formula & system & method & remark & result \\
\hline
amorphous HfO2 on amorphous In2O3 & Hf atom (bonded to 6 O at 2.11 to 2.23 Å and 1 F at 2.11 Å; bonded to the added F; 5.2 Å into the amorphous HfO2 from the interface) at an O vacancy with added F (charge +1; 5.5 Å into the amorphous HfO2 from the interface) in a stack & HSE & one small model of the interface & intrinsic-atomic-orbital (IAO) charge of Hf (ground state) 1.62 e \\
regular silicon–oxygen bond near the interface of amorphous HfO2 deposited on amorphous SiO2 (model 2) & 0.7 Å into the amorphous SiO2 from interface 1, total charge 0, reaction: Si-O + H2 → Si-H + H-O & HISS + transition-state theory with a kT/h prefactor & one path at one site in one model; not checked against measurements & log10 of the zero-point-corrected forward rate per second (at 125 °C) -24.0; log10 of the zero-point-corrected forward rate per second (at 400 °C) -8.7; log10 of the zero-point-corrected reverse rate per second (at 125 °C) 4.9; log10 of the zero-point-corrected reverse rate per second (at 400 °C) 8.4 \\